{"compound": "Nb3Au", "space_group": "Pm-3n", "method": "vdW-DF-cx", "D(E) averaged from about 0.4 eV below to about 0.4 eV above E_F [states/eV per atom]": 1.184}
{"compound": "W4ZrTiMo2S16", "space_group": "Amm2", "method": "HSE", "D(E) averaged from about 0.4 eV below to about 0.4 eV above E_F [states/eV per atom]": 0.154}
{"compound": "Mg5Sc3", "space_group": "Cmmm", "system": "Zr(Sc) (14-fold site), 1 of 12 replaced", "method": "TPSS", "D(E) averaged from about 0.4 eV below to about 0.4 eV above E_F [states/eV per atom]": 0.857}
{"compound": "Hf2V3Co", "space_group": "R-3m", "system": "N(i)^0, 24-atom simulation cell", "method": "rev-vdW-DF2", "D(E) averaged from about 0.4 eV below to about 0.4 eV above E_F [states/eV per atom]": 1.050}
{"compound": "In2GaP2As", "space_group": "P-3m1", "system": "Sn substituting for As, 1 in 4", "method": "r2SCAN+rVV10", "D(E) averaged from about 0.4 eV below to about 0.4 eV above E_F [states/eV per atom]": 0.378}
{"compound": "Ca2MnIr4P3", "space_group": "P-4m2", "system": "Cu(Ir) (site 2 of 3), x_Cu = 25%", "method": "GGA-PBEsol", "remark": "not the ground state", "D(E) averaged from about 0.4 eV below to about 0.4 eV above E_F [states/eV per atom]": 0.502, "spin polarisation of the electronic states near the Fermi level [%]": 3.54, "net magnetic moment of the simulation cell (spin only) [Bohr magnetons]": 1.104, "max. atomic spin moment m_s [Bohr magnetons]": 1.381}
{"compound": "SnTe", "space_group": "P-3m1", "system": "F(i)^0, 36-atom simulation cell", "method": "optPBE-vdW", "D(E) averaged from about 0.4 eV below to about 0.4 eV above E_F [states/eV per atom]": 0.186}
{"compound": "Zr5Sb3Se", "space_group": "P63/mcm", "system": "S substituting for Se, 1 in 4", "method": "GGA-PBEsol", "D(E) averaged from about 0.4 eV below to about 0.4 eV above E_F [states/eV per atom]": 0.568}
{"compound": "LaIrAuAl5", "space_group": "Imm2", "method": "GGA-PBEsol", "D(E) averaged from about 0.4 eV below to about 0.4 eV above E_F [states/eV per atom]": 0.334}
{"compound": "Nb2C", "space_group": "P-3m1", "system": "Ge(Nb), 1 of 18 replaced", "method": "GGA-PBEsol", "D(E) averaged from about 0.4 eV below to about 0.4 eV above E_F [states/eV per atom]": 0.449}
{"compound": "γ-TiAl", "space_group": "P4/mmm", "system": "Fe substituting for Al, 6.25% Fe", "method": "HSE12", "remark": "doubtful: the cells may be in different spin or electronic states, so their differences needn't come from the stated change", "D(E) averaged from about 0.4 eV below to about 0.4 eV above E_F [states/eV per atom]": 0.495}
{"compound": "Sr2Cu3ZnSn4", "space_group": "P-4m2", "system": "neutral Zn-on-Sn antisite (site 3 of 3), 30-atom cell", "method": "HSEsol", "D(E) averaged from about 0.4 eV below to about 0.4 eV above E_F [states/eV per atom]": 0.322}
{"compound": "Co9Ag7", "space_group": "P3m1", "method": "WC", "D(E) averaged from about 0.4 eV below to about 0.4 eV above E_F [states/eV per atom]": 0.850, "spin polarisation of the electronic states near the Fermi level [%]": -61.17, "max. atomic spin moment m_s [Bohr magnetons]": 1.773}
{"compound": "Nb3Au2", "space_group": "I4/mmm", "system": "W(Nb) (next to 2 Au and 12 Nb), x_W = 16.7%", "method": "SG4", "D(E) averaged from about 0.4 eV below to about 0.4 eV above E_F [states/eV per atom]": 0.600}
{"compound": "Fe3Co4Pt", "space_group": "I4/mmm", "system": "Co(Pt)^0, 32-atom simulation cell", "method": "HSEsol", "D(E) averaged from about 0.4 eV below to about 0.4 eV above E_F [states/eV per atom]": 0.319, "spin polarisation of the electronic states near the Fermi level [%]": -30.54, "net magnetic moment of the simulation cell (spin only) [Bohr magnetons]": 70.51, "max. atomic spin moment m_s [Bohr magnetons]": 3.402}
{"compound": "Ag5Cu4", "space_group": "P-3m1", "system": "neutral Cu vacancy (next to 3 Ag and 9 Cu), 36-atom cell", "method": "r2SCAN+D3(BJ)", "D(E) averaged from about 0.4 eV below to about 0.4 eV above E_F [states/eV per atom]": 0.274}
{"compound": "CsCl-type PdIn", "system": "Hf(In), 1 of 16 replaced", "method": "BEEF-vdW", "D(E) averaged from about 0.4 eV below to about 0.4 eV above E_F [states/eV per atom]": 0.413}
{"compound": "NbMoCu2Al8", "space_group": "P312", "method": "r²SCAN", "D(E) averaged from about 0.4 eV below to about 0.4 eV above E_F [states/eV per atom]": 0.569}
{"compound": "TiPtSTe3", "space_group": "P3m1", "method": "r2SCAN+D3(BJ)", "D(E) averaged from about 0.4 eV below to about 0.4 eV above E_F [states/eV per atom]": 0.530, "spin polarisation of the electronic states near the Fermi level [%]": 27.93, "max. atomic spin moment m_s [Bohr magnetons]": 0.216}
{"compound": "Pt2CuZn", "space_group": "P4/mmm", "system": "Zn(Pt)^0, 32-atom simulation cell", "method": "HSE", "D(E) averaged from about 0.4 eV below to about 0.4 eV above E_F [states/eV per atom]": 0.246}
{"compound": "Ag5InSn", "space_group": "P4/mmm", "system": "Ge(Sn), 1 of 4 replaced", "method": "r2SCAN+D3(BJ)-ATM", "remark": "doubtful", "D(E) averaged from about 0.4 eV below to about 0.4 eV above E_F [states/eV per atom]": 0.342}
{"compound": "Ta3GeN", "space_group": "Cmcm", "method": "HSE", "D(E) averaged from about 0.4 eV below to about 0.4 eV above E_F [states/eV per atom]": 0.329}
{"compound": "Zr2NbMo3N6", "space_group": "P312", "system": "Hf substituting for Zr (site 1 of 2), 1 in 6", "method": "r²SCAN", "D(E) averaged from about 0.4 eV below to about 0.4 eV above E_F [states/eV per atom]": 0.380}
{"compound": "Y4Rh3Au", "space_group": "P4/mmm", "method": "GGA-PBEsol", "D(E) averaged from about 0.4 eV below to about 0.4 eV above E_F [states/eV per atom]": 0.554}